Simulation summary

Task: estimate the rev-vdW-DF2//r²SCAN+rVV10 result for the reaction Ru(EtCp)2 → C14H17Ru* + H* (by C-H scission; Ru(EtCp)2 = bis(ethylcyclopentadienyl)ruthenium) at a full inhibitor layer of 2,2,6,6-tetramethyl-3,5-heptanedione (enol) (bound by Hthd → C11H19O2* + ½ H2; 1.9 per nm²), less one molecule per cell, on pristine Ru(0001) (1.57 nm² cell) (remark: not checked against measurements; the inhibitors move aside, over an unknown barrier).
Answer: transition-state energy relative to the separated reactants -0.12 eV, activation energy from the adsorbed state 0.82 eV, increase in TS energy caused by the inhibitor, relative to the uninhibited surface, each at its best site 1.71 eV and ΔE_rxn (separated reactants → adsorbed products) -0.85 eV

Q: What does r²SCAN+rVV10 give for the reaction O-H* + Hf(NMe2)4 → O-Hf(NMe2)3* + HNMe2 (Hf(NMe2)4 = tetrakis(dimethylamido)hafnium) at a full inhibitor layer of butylphosphonic acid (bound by BuPO3H2 + OH* → PC4H10O3* + H2O; 0.7 per nm²) on model SiOCH: methylated a-SiO2, 2.8 Si-CH3 nm⁻², 1.4 OH nm⁻² (1.45 nm² cell) (remark: not checked against measurements; one patch of a glass that a learned potential made; the slab may have a lower form; the top may be a constrained point on the way into the layer)?
A: The transition-state energy relative to the separated reactants is -0.36 eV.

Task: estimate the HSE06-D3(BJ)//r²SCAN+rVV10 result for the reaction [C2H3O2]* + Mo(NMe2)4 → NMe2* + [C2H3O2]Mo(NMe2)3 (Mo(NMe2)4 = tetrakis(dimethylamido)molybdenum) at a full inhibitor layer of acetic acid (bound by AcOH + NH2* → C2H3O2* + NH3; 4.3 per nm²) on amorphous Si3N4 with 4.3 NH2 and 4.3 NH per nm² (1.16 nm² cell) (remark: not checked against measurements; its edge-sharing tetrahedra may be unusually reactive; one patch of a glass that a learned potential made; the slab has a lower form).
Answer: transition-state energy relative to the separated reactants 2.51 eV, activation energy from the adsorbed state 3.25 eV, ΔE_rxn (separated reactants → adsorbed products) -0.30 eV and reaction energy from the separated reactants to the separated products 0.46 eV

Task: estimate the optB88-vdW//r²SCAN+rVV10 result for the reaction O-[C3H9Si]* + HfCpCl3 → O-Hf(C5H5)Cl2* + [C3H9Si]Cl (HfCpCl3 = trichloro(cyclopentadienyl)hafnium) at a full inhibitor layer of (dimethylamino)trimethylsilane (bound by SiMe3(NMe2) + H* → SiC3H9* + C2H7N; 2.5 per nm²), less one molecule per cell, on a-HfO2 with an OH site density of 6.7 sites/nm² (1.19 nm² cell) (remark: not checked against measurements; one patch of a glass that a learned potential made).
Answer: transition-state energy relative to the separated reactants 0.82 eV, activation energy from the adsorbed state 2.15 eV, ΔE_rxn (separated reactants → adsorbed products) -0.59 eV and reaction energy from the separated reactants to the separated products -0.21 eV

Task: estimate the rev-vdW-DF2//r²SCAN+rVV10 result for the reaction Hf(NMe2)4 → C8H23HfN4* + H* (by C-H scission; Hf(NMe2)4 = tetrakis(dimethylamido)hafnium) at a full inhibitor layer of thiophene (bound by thiophene → C4H4S*; 2.7 per nm²) on bare W(110) (1.48 nm² cell) (remark: not checked against measurements).
Answer: transition-state energy relative to the separated reactants 0.20 eV, activation energy from the adsorbed state 1.05 eV, increase in TS energy caused by the inhibitor, relative to the uninhibited surface, each at its best site 3.24 eV and ΔE_rxn (separated reactants → adsorbed products) -0.18 eV

Task: estimate the HSE06-D3(BJ)//r²SCAN+rVV10 result for the reaction MoF6 → MoF5* + F* at a full inhibitor layer of acetic acid (bound by AcOH + OH* → C2H3O2* + H2O; 5.4 per nm²), less one molecule per cell, on a-Al2O3 with an OH site density of 7.2 sites/nm² (1.11 nm² cell) (remark: not checked against measurements; one patch of a glass that a learned potential made; the reference layer relaxed to a lower form; the slab has a lower form).
Answer: transition-state energy relative to the separated reactants 1.13 eV, activation energy from the adsorbed state 1.67 eV and increase in TS energy caused by the inhibitor, relative to the uninhibited surface, each at its best site 3.00 eV

Task: estimate the optB88-vdW//r²SCAN+rVV10 result for the reaction RuO4 → RuO3* + O* at a full inhibitor layer of benzenethiol (bound by PhSH → C6H5S* + ½ H2; 5.4 per nm²) on bare Cu(111) (1.48 nm² cell) (remark: not checked against measurements; the top may be a constrained point on the way into the layer).
Answer: transition-state energy relative to the separated reactants 3.00 eV and increase in TS energy caused by the inhibitor, relative to the uninhibited surface, each at its best site 4.90 eV

Q: What does r²SCAN+rVV10 give for the reaction Ru(PhEt)(Et-chd) → Ru(PhEt)* + Et-chd* (Ru(PhEt)(Et-chd) = (1-ethyl-1,4-cyclohexadiene)(ethylbenzene)ruthenium) at a full inhibitor layer of pyridine (bound by pyridine → C5H4N* + ½ H2; 4.5 per nm²), less one molecule per cell, on bare TiN(100) surface (1.78 nm² cell) (remark: not checked against measurements; from a constrained structure, not a true saddle)?
A: The transition-state energy relative to the separated reactants is 3.80 eV and the increase in TS energy caused by the inhibitor, relative to the uninhibited surface, each at its best site is 3.70 eV.

Q: What does r²SCAN+rVV10 give for the reaction O-H* + HfCl4 → O-HfCl3* + HCl at a full inhibitor layer of 3-hexyne (bound by hexyne + H* → C6H11*; 2.7 per nm²), less one molecule per cell, on a-TiO2 with an OH site density of 4.1 sites/nm² (1.46 nm² cell) (remark: not checked against measurements; an unconfirmed saddle; one patch of a glass that a learned potential made)?
A: The transition-state energy relative to the separated reactants is -1.25 eV, the activation energy from the adsorbed state is 0.99 eV and the increase in TS energy caused by the inhibitor, relative to the uninhibited surface, each at its best site is 0.22 eV.

Q: What does r²SCAN+rVV10 give for the reaction Mg-O + H2O → Mg-OH + H-O of one molecule with one Mg-O bond in amorphous MgSiO3 (at one 1.97 Å bond picked for a low transition state and for a low product, with the attacked Mg bonded to 4 O, and the leaving O to 1 Si and 2 Mg at angles of 91° and 141° to the bond) (remark: barely checked against measurements; a learned potential made the glass; other bonds change too; probably about 0.2 eV too low, to judge by coupled cluster on molecules; the search is unsure in glasses with a metal; the attacked bond doesn't fully break; a higher saddle may lie on the way)?
A: The transition state energy ETS (referenced to the free gas and pristine glass) is -0.76 eV and the activation energy relative to the molecule's lowest-energy state next to the bond is 0.83 eV.